First-principles data

Mg2ScPN4 [Pmn21, orthorhombic] | DFT (r2SCAN) | average Bader volume of Mg 5.2 Å^3 | average Bader volume of Sc 10.0 Å^3 | average Bader volume of P 3.7 Å^3 | average Bader volume of N 17.4 Å^3
Ti3VC3 [Cmcm, orthorhombic] | DFT (r2SCAN) | average Bader volume of Ti 8.9 Å^3 | average Bader volume of V 13.2 Å^3 | average Bader volume of C 12.7 Å^3